When HfAs (space group Cmcm) is calculated with DFT-HSE06, the density of states within about 0.4 eV of the Fermi level is 0.329 states/eV per atom.

We ran DFT-r2SCAN on the (110) surface plane of MgZrPdCu (space group F-43m, no. 216) (9.1 Å film) and found that its work function is 3.66 eV.

We ran DFT-PBEsol on the (001) surface plane of IrSiTe (space group P21/c, no. 14) (14.5 Å film) and found that its surface energy is 1.27 J/m².

We ran HSE06+D3(BJ) on a sheet of PbCdBr2I2 (space group C2/m) (3 layers) and found that its calculated band gap is 3.48 eV.

We ran HISS on an isolated sheet of Mn3PtS8 (space group R-3m, no. 166) (1 layer) and found that its calculated band gap is 0.91 eV.

We ran optB88-vdW on NbSn2S4Se2 (space group C2/m, no. 12) and found that its density of states within about 0.4 eV of the Fermi level is 0.334 states/eV per atom.

When Cd2Zn5Te7 (space group P1, no. 1) is calculated with DFT-r2SCAN, the calculated widest gap near the Fermi level is 1.505 eV and the calculated gap between filled and empty levels is 1.505 eV.

We ran DFT-PBEsol on a neutral interstitial B atom in VGe2 (space group I4/mmm, no. 139) (27-atom cell, V-rich) and found that its defect formation energy is 1.11 eV.